Simulation summary

Ir1 V3 Zr2 in P63/mmc, neutral vanadium on the Ir site, pure-element reservoirs, 36-atom supercell
functional: DFT (PBEsol)
formation energy: 2.5 eV

Al1 Cu1 Mg3 Pd1 Y3 in P3, neutral Pd on the Y site (Pd_Y), pure-element reservoirs, 27-atom supercell
functional: DFT (r2SCAN)
formation energy: 0.9 eV

ZrRuAu2 in P4/mmm, neutral N interstitial, 32-atom cell, from the pure elements
functional: PET-MAD-S 1.6 (machine-learned potential)
formation energy: 0.4 eV

LiOH in P4/nmm, neutral Li interstitial, 48-atom cell, from the pure elements
functional: SevenNet-l3i5+D3(BJ) (machine-learned potential)
formation energy: -0.6 eV

GaAl5N6 in P3m1, neutral Al-on-Ga antisite, 48-atom cell, from the pure elements
functional: DFT-LDA
remark: doubtful: it includes the strain energy of another functional's geometry
formation energy: -1.9 eV

Pb6S2Se3Te in P-3m1, neutral Te-on-S antisite, 48-atom cell, from the pure elements
functional: MACE-MPA-0 (machine-learned potential)
formation energy: 0.4 eV

La3HfSb5 in P63/mcm, neutral Sb vacancy (7-fold site), 36-atom cell, from the pure elements
functional: DFT (r2SCAN)
formation energy: 2.1 eV

Ag1 Au2 Ca3 In3 in P31m, neutral Au on the In site (Au_In), pure-element reservoirs, 27-atom supercell
functional: DFT (r2SCAN)
formation energy: -0.1 eV